[non-spin-polarized r²SCAN+rVV10//rev-vdW-DF2 in VASP] the reaction CH3CHCHCH2* → CH2CHCHCH2* + H* on Ir(111) (remark: the same calculation in rev-vdW-DF2 missed its lab check; these minima needn't be the lowest): forward barrier from the local minimum just before the transition state = 0.344 eV, reverse barrier from the local minimum just after the transition state = 0.591 eV
[r²SCAN+rVV10 with HSE06 band edges] orthorhombic germanium selenide, In replacing Ge (remark: this method missed its lab check): transition level above valence band (0/-1) = 0.33 eV, transition level below conduction band (0/-1) = 1.03 eV
[rev-vdW-DF2] SiHOC(CH3)(CHC(CH3)(O)) adsorbed at the IrSi(011) facet terminated by silicon atoms (cell edges ordered b < a < c): shortest bond from adsorbate O to surface Si = 1.69 Å, shortest bond from adsorbate C to surface Si = 1.96 Å, shortest bond from adsorbate Si to surface Ir = 2.33 Å, longest C-C bond length within the adsorbate = 1.52 Å, longest C-O bond length within the adsorbate = 1.45 Å, O-Si bond length within the adsorbate = 1.65 Å
[r²SCAN + SOC + Boltzmann transport with a constant relaxation time] CaPtSb [No. 62], DFT-r2SCAN optimised structure, b0 < a0 < c0 (remark: the same calculation in r2SCAN missed its lab check on Hall coefficients for a constant mean free path; a component's sign depends on the scattering that is assumed; so anisotropic that a polycrystal's value can lie far from the mean): ordinary weak-field Hall coefficient at 295 K (negative if electron-like) (field along a) = 8.28 ×10⁻¹⁰ m³/C, ordinary weak-field Hall coefficient at 295 K (negative if electron-like) (field along b) = 1.27 ×10⁻¹⁰ m³/C, ordinary weak-field Hall coefficient at 295 K (negative if electron-like) (field along c) = 4.28 ×10⁻¹⁰ m³/C, ordinary weak-field Hall coefficient at 295 K (negative if electron-like) (averaged over directions) = 4.61 ×10⁻¹⁰ m³/C
[r²SCAN+rVV10] Mg-doped monoclinic Hf0.5Zr0.5O2 (P21/c) with Mg on 3.12% of cation sites and charge-compensating vacancies on 1.56% of O sites, coherent with the (001) plane of the polar phase at +3% biaxial strain, in its own most stable orientation, one SQS supercell (Zr16Hf15MgO63): mean Born effective charge of Mg = 2.26 e, mean Born effective charge of Hf = 5.14 e, mean Born effective charge of Zr = 5.21 e, mean Born effective charge of O = -2.58 e
[rev-vdW-DF2] an adatom of Sb on free-standing monolayer h-BN: most stable charge with Fermi level in mid gap = 0.00 e
[HSE06 on r²SCAN geometries] amorphous multicomponent oxide with In, Ga and Zn cations in a mole ratio of 10:1:1, O atom (bonded to 4 In; 3.72 Å from the defect) at an O vacancy (charge 0; the missing O was bonded to 3 In; nearest metals In at 1.8 Å, In at 2.3 Å, In at 2.3 Å, In at 3.1 Å and In at 3.6 Å) (remark: such values missed their lab check; a learned potential made the glass; it may ionize in a larger cell; the sign means little, as η is near 1): quadrupole coupling C_Q of ¹⁷O = -2.54 MHz
[HSE06] an O vacancy in a stack of amorphous Al2O3 between TiN(001) electrodes, 5.3 Å from the electrode's outer plane at interface 2, in the amorphous Al2O3, at a site bonded to 3 Al, 8.6×10¹³ per cm² (remark: one site in one model): charge state at the electrode's Fermi level = 0.00 e, shortest distance across the vacancy, Al-Al = 2.68 Å
[rev-vdW-DF2] CHCHCC on the mixed aluminum/cobalt-terminated CoAl (110) surface (remark: this method missed its lab check): formation energy (against CH4(g) and H2(g)) = 4.84 eV
[RPBE//r²SCAN+rVV10] β-ZrF4(100), reaction Zr* + 4 F* + HBr(g) → Zr vacancy + ZrF3Br(g) + HF(g) at a top Zr atom (originally bonded to 6 F), 1.54 nm² cell (remark: r2SCAN+rVV10 missed its lab check on which materials etch): overall reaction energy per atom removed = 0.88 eV
[rev-vdW-DF2] the reaction AlHCl* → AlH* + Cl* on Al-terminated θ-CuAl2(001) (remark: this method puts whole depositions too far uphill): reaction energy (each species adsorbed separately) = 0.02 eV
[ωB97X-D3(BJ)] gaseous BCl2(OH)⁻, doublet, anion of: dichloro(hydroxy)borane (remark: the ion is at best metastable): shortest B-Cl distance (center to ligand) = 1.868 Å, longest B-Cl distance (center to ligand) = 1.922 Å, B-O distance = 1.420 Å, Cl-B-Cl angle = 111 degrees, smallest Cl-B-O angle = 111 degrees, largest Cl-B-O angle = 112 degrees